Q: What does r²SCAN+rVV10 give for SiH2(NHtBu)2 adsorbed on 4H-SiC(0001), with one OH on each top Si atom (associative (non-dissociative) adsorption at 0.56 nm⁻²) (remark: an idealized termination)?
A: The sum of the net atomic Bader charges over the adsorbate is 0.03 e and the change in vacuum level on adsorption is -0.05 eV.

Task: estimate the r²SCAN+rVV10 result for CF2 on clean β-Mo2N(001) (associative (non-dissociative) adsorption at 0.69 nm⁻²) (remark: the surface is metastable, as it has a lower form; at best metastable, as a reacted form is lower in r2SCAN+rVV10; a bond of the surface opens).
Answer: sum of the net atomic Bader charges over the adsorbate -0.89 e and adsorbate-induced work function change 0.26 eV

Task: estimate the rev-vdW-DF2 result for atomic N coadsorbed with 4.0 preadsorbed NH per nm² on Rh(111) (cell cross-section 1.01 nm^2).
Answer: Bader net charge Q_ads -0.69 e, change in work function due to adsorption 0.06 eV and highest harmonic vibrational frequency of the adsorbate 541 1/cm

Q: What does rev-vdW-DF2 give for CH3NCH adsorbed on Al/Rh-terminated RhAl(110)?
A: The Bader net charge Q_ads is -0.69 e, the work function shift on adsorption at 1 adsorbate per 1.01 nm² is -0.68 eV and the highest harmonic vibrational frequency of the adsorbate is 3012 1/cm.

Task: estimate the rev-vdW-DF2 result for CH2CHCH2 adsorbed on the Al/Co termination of CoAl(110).
Answer: Bader net charge Q_ads -0.50 e, work function shift on adsorption at 1 adsorbate per 0.91 nm² -0.48 eV and highest harmonic vibrational frequency of the adsorbate 3059 1/cm

Task: estimate the rev-vdW-DF2 result for Ir(EtCp)(cod) adsorbed on Ir(111) precovered with 5.0 O per nm² (1.61 nm² cell, cod: 1,5-cyclooctadiene).
Answer: Bader net charge Q_ads 0.49 e, change in work function due to adsorption -1.67 eV and highest harmonic vibrational frequency of the adsorbate 3153 1/cm

Task: estimate the r²SCAN+rVV10 result for HF adsorbed on fluorinated α-Al2O3(1-102), with 8.2 terminal F and 8.2 bridging F per nm² (coverage 0.82 per nm², intact) (remark: partly dissociated, with a bond stretched by over 18%; the surface is metastable, as it has a lower form; a bond of the surface opens).
Answer: sum of the net atomic Bader charges over the adsorbate -0.05 e and change in vacuum level on adsorption -1.21 eV

Task: estimate the r²SCAN+rVV10 result for Hf(NEt2)4 adsorbed on Si0.5Ge0.5(100)-(2×1), with one H on each dimer atom (associative (non-dissociative) adsorption at 0.41 nm⁻²) (remark: one random arrangement of the alloy).
Answer: sum of the net atomic Bader charges over the adsorbate -0.03 e and change in vacuum level on adsorption -0.14 eV

Task: estimate the rev-vdW-DF2 result for Ru(EtCp) adsorbed on Ru(10-15).
Answer: Bader net charge Q_ads -0.21 e, work function shift on adsorption at 1 adsorbate per 1.35 nm² -0.82 eV and highest harmonic vibrational frequency of the adsorbate 3107 1/cm

Task: estimate the r²SCAN+rVV10 result for AlMe2Cl adsorbed on amorphous Si3N4 with 4.3 F and 4.3 NH per nm² (coverage 0.86 per nm², intact) (remark: one small patch, and a learned potential made the glass; the surface is metastable, as it has a lower form).
Answer: sum of the net atomic Bader charges over the adsorbate 0.03 e and change in vacuum level on adsorption 0.94 eV

Q: What does r²SCAN+rVV10 give for SiMe3Cl adsorbed on hydroxylated bixbyite Y2O3(111), with 3.1 bridging OH per nm² (coverage 0.52 per nm², intact) (remark: at best metastable, as a reacted form is lower in r2SCAN+rVV10)?
A: The sum of the net atomic Bader charges over the adsorbate is -0.02 e and the change in vacuum level on adsorption is -0.30 eV.

Q: What does r²SCAN+rVV10 give for MoO2Cl2 adsorbed on bare θ-TaN(0001), ending in Ta (coverage 1.12 per nm², intact) (remark: partly dissociated, with a bond stretched by over 18%; the surface is metastable, as it has a lower form; at best metastable, as a reacted form is lower in r2SCAN+rVV10)?
A: The sum of the net atomic Bader charges over the adsorbate is -2.45 e and the adsorbate-induced work function change is -0.81 eV.

Task: estimate the rev-vdW-DF2 result for monatomic chlorine adsorbed on the (110) facet of NiAl terminated by both Al and Ni after uptake of 8.5 oxygen adatoms per square nanometer (cell cross-section 0.94 nm^2) (remark: the surface itself rearranges; the layer rearranges into a higher form than its reference, and a lower one may exist).
Answer: Bader net charge Q_ads -0.75 e, change in work function due to adsorption -0.26 eV and highest harmonic vibrational frequency of the adsorbate 243 1/cm

Q: What does r²SCAN+rVV10 give for Pt(MeCp)Me3 adsorbed on TiN(111), with a full layer of O in the places of the next N, and H on one O in three (associative (non-dissociative) adsorption at 1.08 nm⁻²) (remark: an idealized termination)?
A: The sum of the net atomic Bader charges over the adsorbate is 0.02 e and the adsorbate-induced work function change is 0.01 eV.

Task: estimate the rev-vdW-DF2 result for Sc(Me-amd)Cp adsorbed on Al/Sc-terminated Al3Sc(111) (Me-amd: N,N'-dimethylacetamidinate).
Answer: Bader net charge Q_ads 0.27 e, work function shift on adsorption at 1 adsorbate per 2.03 nm² -0.63 eV and highest harmonic vibrational frequency of the adsorbate 3141 1/cm

Q: What does rev-vdW-DF2 give for CHCHCCHO on Cu(111)?
A: The Bader net charge Q_ads is -1.06 e, the work function shift on adsorption at 1 adsorbate per 0.9 nm² is -0.38 eV and the highest harmonic vibrational frequency of the adsorbate is 2951 1/cm.

Task: estimate the r²SCAN+rVV10 result for SiH3(NiPr2)/rutile SnO2(110), hydroxylated (terminal OH: 4.7 nm⁻², bridging OH: 4.7 nm⁻²) (associative (non-dissociative) adsorption at 0.78 nm⁻²) (remark: at best metastable, as a reacted form is lower in r2SCAN+rVV10).
Answer: sum of the net atomic Bader charges over the adsorbate 0.05 e and change in vacuum level on adsorption -0.29 eV

Q: What does rev-vdW-DF2 give for CHCCHCHCC on the Si-terminated PtSi(011) surface (axes b < a < c)?
A: The Bader net charge Q_ads is -2.00 e, the work function shift on adsorption at 1 adsorbate per 1.58 nm² is -0.48 eV and the highest harmonic vibrational frequency of the adsorbate is 3052 1/cm.

Task: estimate the r²SCAN+rVV10 result for Si2Cl6 on Si(100)-(2×1) where every dimer carries one OH on one atom and one H on the other, the OH always on the same side of the row (associative (non-dissociative) adsorption at 0.85 nm⁻²).
Answer: sum of the net atomic Bader charges over the adsorbate -0.02 e and change in vacuum level on adsorption 0.27 eV

Q: What does r²SCAN+rVV10 give for InMe3 adsorbed on Ge(100)-(2×1), with one Cl on each dimer atom (coverage 0.78 per nm², intact) (remark: at best metastable, as a reacted form is lower in r2SCAN+rVV10)?
A: The sum of the net atomic Bader charges over the adsorbate is 0.00 e and the change in vacuum level on adsorption is 0.11 eV.

Q: What does rev-vdW-DF2 give for MoO2(CH3)I on Mo(110)?
A: The Bader net charge Q_ads is -2.24 e, the work function shift on adsorption at 1 adsorbate per 1.12 nm² is -0.62 eV and the highest harmonic vibrational frequency of the adsorbate is 2969 1/cm.

Q: What does rev-vdW-DF2 give for OH* on Si-terminated TiSi2(021) (C49 phase, cell with a < c < b)?
A: The Bader net charge Q_ads is -0.80 e, the work function shift on adsorption at 1 adsorbate per 1.36 nm² is -0.21 eV and the highest harmonic vibrational frequency of the adsorbate is 3576 1/cm.

Q: What does r²SCAN+rVV10 give for α-cristobalite SiO2(101) with 4.9 Si-H per nm² and adsorbed HF (associative (non-dissociative) adsorption at 0.61 nm⁻²)?
A: The sum of the net atomic Bader charges over the adsorbate is -0.03 e and the change in vacuum level on adsorption is 0.22 eV.

Q: What does r²SCAN+rVV10 give for atomic N adsorbed on bare NiSi(010), in the setting Pnma, whose b is the shortest axis (θ = 0.89 nm⁻²) (remark: the thin slab distorts; the surface is metastable, as it has a lower form)?
A: The sum of the net atomic Bader charges over the adsorbate is -2.00 e, the adsorbate-induced work function change is 0.13 eV and the absolute value of the Hirshfeld magnetic moment on the adsorbate is 0.00 μB.